Computed values

[r²SCAN+U shifted to the HSE06 gap] NiSrF₆ [R3̄]: threshold energy for direct absorption of 1 per micrometer = 4.59 eV, calculated absorption onset relative to the band gap = 0.12 eV, threshold energy for direct absorption of 10 per micrometer = 4.78 eV, direct absorption coefficient at 589 nm = 0.00 per μm, photovoltaic efficiency limit of a 0.5 μm film from direct optical transitions = 0.0 %